Within GGA-PBEsol, the band of the O-H stretch of weakly hydrogen-bonded OH bonded to Si (4 modes per cell) at the reacting site before the step O-MoOCl3* + H → O-MoOCl2* + HCl (earlier: MoOCl4 binds at O-H and loses Cl as HCl) on α-cristobalite SiO₂(101) surface with 4.9 single silanol groups per nm² (1.6 nm² supercell) (remark: such values missed their lab check in r2SCAN+rVV10) is found to have an intensity-weighted harmonic frequency ΣI_iω_i/ΣI_i of 3584 cm^-1.